Mg2Zn4GeO8 (I4/mmm); HSE (remark: doubtful: it includes the strain energy of another functional's geometry); energy of mixing ΔE_mix (reference states: Mg6GeO8 and Zn6GeO8, both in space group Fm-3m): -2.300 meV atom⁻¹
Mg5ZnGeO8 (Immm); SCAN+rVV10; energy of mixing ΔE_mix (reference states: Mg6GeO8 and Zn6GeO8, both in space group Fm-3m): -0.752 meV atom⁻¹